Computed values

amorphous InZnO_x (In/Zn = 1/2), In atom (bonded to 5 O; 3.11 Å from the defect) at an O vacancy (charge 0; the missing O was bonded to 3 In and 1 Zn; nearest metals In at 1.2 Å, Zn at 2.1 Å, In at 2.3 Å, In at 3.1 Å and In at 3.2 Å)
functional: HSE06 on r2SCAN geometries
remark: such values missed their lab check, which had only other elements; a learned potential made the glass; the structure isn't a minimum in HSE06
¹¹⁵In NMR quadrupolar coupling parameter C_Q: 196 MHz

gas-phase reaction CrF4 → CrF3 + F
functional: a collision-limit estimate on ωB97M-V//PBE0-D3(BJ)
remark: not checked against measurements
log10 of an upper bound on the high-pressure rate constant in s⁻¹ at 200 °C: -22.1
log10 of an upper bound on the high-pressure rate constant in s⁻¹ at 300 °C: -15.2
log10 of an upper bound on the high-pressure rate constant in s⁻¹ at 400 °C: -10.4